Calculated properties

InSbSn (space group #160) by SOGGA -> average volume per atom 28.0 Å^3/atom
Hf4Mo3 (space group R-3m), on the lattice of Nb4Mo3 by AM05 -> DOS within ~0.2 eV of EF 1.255 states/eV per atom